With DD-r2SCAN, we obtain for the point defect Co(Ti) in anatase (TiO2) (net spin 3 μB at charge +2 and 2 μB at charge +1, in a metastable form at charge +2) (remark: the same atoms are lower as another defect; such values missed their lab check) an effective phonon energy ħΩ in charge state +2, along the +2/+1 configuration coordinate of 35 meV, an E_rel (q = +1, from the q = +2 geometry) of 1.07 eV, an electron–phonon coupling strength (Huang–Rhys factor) in charge state +1, from the geometry of charge state +2 of 24, an effective phonon energy ħΩ in charge state +1, along the +2/+1 configuration coordinate of 39 meV and an emission FWHM at 0 K for electron capture in charge state +2 of 0.53 eV.
Calculations on zinc in place of indium plus added hydrogen close to where amorphous Al2O3 meets the (001) surface of bixbyite-phase In2O3 (3.9 Å into the bixbyite In2O3 from interface 1) with HSE06 (remark: one site in one model; a metastable level; involves a charge at which the stack's own anions bond to each other; this method missed its lab check) yield an ε(+2/+1) − E_VBM of bixbyite In2O3 of 0.89 eV.
Calculations on Ni on P's site in MoP [P-6m2] (rich limits set by the pure elements or spontaneous vacancies, ignoring other compounds) with PBEsol on r2SCAN geometries (remark: not checked against measurements) yield a dissolution energy of Ni from bulk Ni (Mo-rich) of 1.09 eV and a dissolution energy of Ni from bulk Ni (P-rich) of 2.61 eV.
With LAK on r2SCAN geometries, we obtain for an H atom (neighbours Ga at 1.58 Å (which has 4 O); nearest O at 2.45 and 2.55 Å) at an O vacancy with one H 2.2 Å away (charge -1; as H on metal; the missing O was bonded to 3 Ga; the metals nearest to the vacant site are Ga at 1.5 Å, Ga at 1.6 Å, Ga at 2.2 Å, In at 3.2 Å and Ga at 3.4 Å) in amorphous In-Ga oxide (In:Ga = 1:5) (remark: such values missed their lab check, which had only other elements; a learned potential made the glass; metals trap two of the electrons, and in HSE06 such forms are almost never as stable as charge +1) a ²H quadrupole coupling C_Q (eQV_zz/h) of 0.069 MHz and an EFG tensor asymmetry of 0.12.
With HSE06, we obtain for C(O)-Li(i) in α-quartz SiO2 (net spin 2 μB at charge +1 and 1 μB at charge 0, in a metastable form at charge 0) (remark: the pair isn't bound at some charges; such values missed their lab check) an emission FWHM at 0 K for electron capture in charge state +1 of 0.71 eV and a 0 K emission peak width (FWHM) for capture of a VBM hole by the 0 charge state of 0.69 eV.
Calculations on a slab model of the orthorhombic Pca21 HfO2 (111) surface (free-standing, 6 cation layers) (polar axis c, with 1 × (OH⁻ added on the positive face and H⁺ added on the negative face), doped with 1 La for Hf and 1 interstitial H per 45 Å² cell, dopants in the outermost cation layer at the polarization's positive face) with one-shot HSE06 on r2SCAN+rVV10 orbitals and geometries (remark: not checked against measurements; includes a lasting rearrangement of the host) yield an energy to dissolve hexagonal La2O3 along with H2O in the host and precipitate monoclinic HfO2 of -2.226 eV per La.
With dielectric-dependent r2SCAN hybrid on r2SCAN geometries, we obtain for S interstitial at the perfect 60° dislocation in Si [Fd-3m] (Burgers vector 1/2⟨110⟩, line along ⟨110⟩, glide plane (111), core structure: glide set, with a 5/7 ring and its core atoms paired along the line, one defect per 15.4 Å of line) (remark: the same calculation in r2SCAN missed its lab check) a binding energy to the dislocation in charge state 0 (positive = attractive) of 2.78 eV.
Calculations on gaseous SiH(NMe2) (name: (dimethylamido)hydridosilicon) with binary-encounter-Bethe (BEB) theory on Hartree-Fock orbitals with an ωB97M-V threshold (remark: this method missed its lab check) yield a maximum total EI cross section of 11.6 Å².
With r2SCAN, we obtain for Ru at the Σ17 (410)[001] symmetric tilt grain boundary in fcc Cu (one solute atom per 0.79 nm²) (remark: not checked against measurements) a free surface segregation energy E_seg (bulk Cu substitutional reference, most stable site on either fracture surface, exothermic negative) of -0.04 eV.
With rev-vdW-DF2, we obtain for adsorbed NH on Al/Cu-terminated η2-CuAl(001), axes b < c < a (1.23 nm² cell) (remark: the surface itself rearranges; lies above a mixture of thinner and denser layers in rev-vdW-DF2) a φ (coverage 2.4 nm⁻²) of 3.67 eV, a Bader net charge per adsorbed species (mean) at 2.4/nm² of -1.47 e, a φ (coverage 4.1 nm⁻²) of 3.44 eV, a Bader net charge per adsorbed species (mean) at 4.1/nm² of -1.48 e, a φ (coverage 6.5 nm⁻²) of 3.54 eV and a Bader net charge per adsorbed species (mean) at 6.5/nm² of -1.49 e.
With ωB97X-D3(BJ), we obtain for the reaction Cu(acac) + SiH2Cl2 → Cu(SiH2Cl)(acac)Cl in the gas phase (acac: acetylacetonate) (remark: a species has a lower, rearranged form; a species is a high-lying triplet, not what would really form) a ΔS_rxn at 298 K and 1 bar of -129.7 J/(mol K) and a zero-point energy difference (products minus reactants) of -2.7 kJ/mol.
Calculations on the etch step (*N)3SiF + HF(g) + H2O(g) → (*N)2SiF2 + *NH + H2O(g) (HF breaking the Si-N back bond, with H2O as the proton's relay) on amorphous Si3N4 with 4.3 NH2 and 4.3 NH per nm² (at the Si that starts bonded to F at 1.61, N at 1.74, N at 1.74 and N at 1.75 Å, whose 1.74 Å bond breaks, 1.16 nm² cell) with RPBE//r2SCAN+rVV10 (remark: not checked against measurements; one patch of a glass that a learned potential made; one site of one small amorphous model; the surface is metastable, as it has a lower form) yield an energy of co-adsorption of both molecules prior to reaction (exothermic negative) of -0.75 eV.
Calculations on helium hopping between interstitial positions in TiSi2 [Cmcm] with r2SCAN (remark: not checked against measurements; reaching this path from the most stable site may cost more) yield an Em (3D diffusion, without ZPE) of 1.67 eV and an Em (3D diffusion, with ZPE) of 1.61 eV.
Calculations on K_i in amorphous Ta75Si25 (relaxed from the largest voids, mean over sites) with r2SCAN (remark: a learned potential made the glass) yield an electrons lost by K at its resting site (Bader analysis) of 0.46 e, a VB(K), relaxed site of 13.8 Å^3, a K magnetic moment at the energy minimum of 0 μ_B and an equilibrium distance between K and the closest atom of 2.68 Å.
Calculations on amorphous gallium zinc oxide (Ga:Zn = 1:1 in atomic ratio) with interstitial hydrogen (162-atom sample no. 7) with r2SCAN + transition-state theory (remark: a learned potential made the glass; the activation energy is too high, to judge by measurements) yield a base-10 logarithm of the defect diffusivity in cm²/s at 100 °C in the +1 charge state of -17.4, a base-10 logarithm of the defect diffusivity in cm²/s at 200 °C in the +1 charge state of -14.1, a base-10 logarithm of the defect diffusivity in cm²/s at 300 °C in the +1 charge state of -12.0 and a base-10 logarithm of the defect diffusivity in cm²/s at 400 °C in the +1 charge state of -10.5.
Calculations on an O atom (bonded to 2 In and 1 Ga; 2.79 Å from the defect) at interstitial H (charge -1; as H on metal; nearest metals In at 1.9 Å, In at 2.0 Å, Ga at 2.7 Å, In at 3.1 Å and Zn at 3.2 Å) in amorphous In-Ga-Zn-O (In:Ga:Zn = 2:3:1) with HSE06 on r2SCAN geometries (remark: such values missed their lab check; a learned potential made the glass; usually not the lowest form at this charge; includes a lasting rearrangement of the glass) yield a ¹⁷O quadrupole coupling C_Q (eQV_zz/h) of 5.57 MHz.